Simulation summary

| crystal | symmetry | case | theory | remark | result |
|---|---|---|---|---|---|
| PdS2V | No. 187 | - | r2SCAN | - | mean atomic volume 15.9 Å³ per atom |
| Au4Ti | No. 87 | (100) surface, film thickness 9.7 Å | HSE06 | - | D(E) averaged from about 0.2 eV below to about 0.2 eV above EF 0.504 states/eV per atom |
| Hf2PtS4Se2 | No. 156 | neutral Se-on-S antisite defect (Se_S) (site 1 of 4), relative to the pure elements, supercell of 36 atoms | optB88-vdW | doubtful: it includes the strain energy of another functional's geometry | formation enthalpy 0.67 eV |
| SnGe2SiO8 | P2/m | - | PBEsol | - | average high-frequency dielectric constant 4.317; direction-averaged n(0) 2.078 |